DFT results

TlFeO2 (R-3c) | r2SCAN+U | B$_0$: 62 GPa
VMn (Pm$\bar{3}$m, No. 221), no spin | r²SCAN | B$_0$: 261 GPa
LaMn$_4$Al$_8$ (I4/mmm, No. 139) | r²SCAN | B$_0$: 88 GPa
Ni$_2$Pt$_3$ (C2/m, No. 12) | r²SCAN | B$_0$: 236 GPa
CaRu$_2$O$_6$ (P$\bar{3}$1m, No. 162) | r²SCAN | B$_0$: 111 GPa
Fe$_3$O$_4$ (P2$_1$/m, No. 11) | r2SCAN+U | B$_0$: 171 GPa; vs expt.: Fe3O4 (magnetite, Fd-3m): bulk modulus 181 GPa (single crystal, isothermal, diamond anvil cell XRD)
NaInGe (P4/nmm, No. 129) | r²SCAN | B$_0$: 33 GPa
Co$_3$Ge (P6$_3$/mmc, No. 194) | r²SCAN | B$_0$: 188 GPa
FeAlRh$_2$O$_6$ (Pmma, No. 51) | r2SCAN+U | B$_0$: 232 GPa
YH$_2$IO$_6$ (P2$_1$/c, No. 14) | r2SCAN+rVV10 | B$_0$: 60 GPa
Y$_4$BiO$_4$I (Cmmm, No. 65) | r²SCAN | B$_0$: 78 GPa
VW4Si3 (I4/mcm) | r²SCAN | B$_0$: 277 GPa